| Compound | Symmetry | Theory | Assured HSE06 conduction-band complexity factor | Assured conduction-band density of states effective mass at the HSE06 level [mₑ] | HSE06 minimum same-k energy spacing from the lowest conduction band to the next near the conduction band minimum (up to 5 eV) [eV] | HSE06 mean effective mass m* of the heavier charge carrier [mₑ] |
|---|---|---|---|---|---|---|
| Tl₂O | P3̄m1 | HSE06 | 2.5 | 0.37 | 2.30 | 0.25 |
| chalcopyrite ZnGeP2 | I-42d | HSE06 | 4.2 | 1.00 | 0.00 | 0.43 |